First-principles data

## Hf3TaPd2 (P4mm)
HSE06 results
computed energy gap: 0.00 eV

## Ti2MoSi (P42/mmc)
r²SCAN results
atomic volume: 14.9 Å3/atom

## ordered Mg0.5Cd0.5SiP2 (I-4), (001) in-plane biaxial strain of -2.4%
r²SCAN results
computed minimum direct band gap: 1.975 eV

## CaRh2Sn2 (Fmmm)
r²SCAN results
lattice constant a: 6.180 Å
unit cell dimension b: 6.186 Å
c-axis lattice parameter: 11.34 Å
mass density: 7.408 g cm⁻³
mean nearest-neighbour distance: 2.751 Å
mean Ca–neighbor distance (16 nearest neighbors): 3.498 Å

## scheelite-type HfGeO4, (001) in-plane biaxial strain of +2.4%
SevenNet-l3i5 (machine-learned potential) results
E_strain: 15.85 meV per atom
mean in-plane stress σ∥ (positive = tensile): 9.776 GPa

## GePb2 (P3m1)
HISS results
atomic volume: 34.2 Å3/atom

## TaV2SiC4 (P3m1), +2% biaxial strain in the (10-10) plane
PBEsol results
lowest optical phonon frequency at Γ (imaginary shown as negative): 71.20 cm-1

## SrAl2Te4 (I422)
DD-RSH-CAM results
computed energy gap: 2.37 eV

## Sr2CuO4 (I4/mmm), at p = 8 GPa
PET-MAD-S 1.6 (machine-learned potential) results
lowest optical phonon frequency at Γ (imaginary shown as negative): 142.3 cm-1

## LiC2HO2 (P-1), +3% uniaxial strain along [100], other dimensions held
r²SCAN results
mean nearest-neighbour distance: 1.317 Å
shortest Li–neighbor distance in the first coordination shell: 1.942 Å
maximum first-shell bond length around lithium: 2.018 Å

## La2AlSi (Amm2)
r²SCAN results
lattice constant a: 4.137 Å
unit cell dimension b: 4.607 Å
c-axis lattice parameter: 11.61 Å
mass density: 4.997 g cm⁻³
mean nearest-neighbour distance: 2.897 Å

## PbSi3Ge4 (P3m1)
PET-OMat-S (machine-learned potential) results
Hill-averaged shear modulus GH: 32.13 GPa
polycrystalline Young's modulus (Hill): 81.15 GPa
elastic stiffness constant C11: 98.63 GPa
elastic stiffness constant C12: 31.46 GPa
elastic stiffness constant C13: 36.54 GPa
elastic stiffness constant C33: 107.7 GPa

## Mg2YAs2 (P-3m1)
PET-OMat-S (machine-learned potential) results
bulk elastic modulus: 65 GPa

## YZrAs2 (R-3m), lattice parameters set to YZrP2 values
HSE06 results
computed energy gap: 0.00 eV

## In3ScO6 (R-3), lattice parameters set to Y3ScO6 values
HSE06 results
computed minimum direct band gap: 3.049 eV

## V2MoO8 (Cmm2)
HSE06 results
computed minimum direct band gap: 2.677 eV